GaN grown in a hydrogen ambient (10^0 bar, 1300 °C, anion share 1) with Mg at a doping level of 10^17.8 cm⁻³ and given a post-growth anneal at 1100 °C by r2SCAN (remark: hydrogen from H2 or its compound with the anion, whichever gives it the lower chemical potential) => position of the Fermi level at 300 K 0.180 eV, acceptor ionisation energy 0.218 eV
GeO2 grown in a hydrogen ambient (10^0 bar, 1100 °C, anion share 1) with Ga at a doping level of 10^15 cm⁻³ and given a post-growth anneal at 1100 °C by r2SCAN (remark: hydrogen from H2 or its compound with the anion, whichever gives it the lower chemical potential) => position of the Fermi level at 300 K 0.275 eV, supersaturation Δμ -2.46 eV
ZnO grown in a hydrogen ambient (10^0 bar, 1200 °C, anion share 0.85) with Li at a doping level of 10^16.5 cm⁻³ and given a post-growth anneal at 950 °C by HSE (33% exact exchange) defect energies in mass-action equations (remark: hydrogen from H2 or its compound with the anion, whichever gives it the lower chemical potential) => position of the Fermi level at 300 K 0.495 eV, log₁₀ of the charge carried by compensating defects in e per cm³ 15.77, log₁₀ solid solubility (cm⁻³) 20.54, supersaturation Δμ -1.03 eV
cubic AlN, doped with 10^15.5 cm⁻³ Mg, grown at 750 °C with anion share 1 by r2SCAN => position of the Fermi level at 300 K 0.321 eV, log₁₀ solid solubility (cm⁻³) 16.43, supersaturation Δμ -0.377 eV
In-doped SnO2 (10^16 cm⁻³) grown at 1300 °C with an anion share of 1 by r2SCAN => position of the Fermi level at 300 K 0.221 eV, acceptor ionisation energy 0.147 eV, log₁₀ solid solubility (cm⁻³) 20.22, supersaturation Δμ -1.82 eV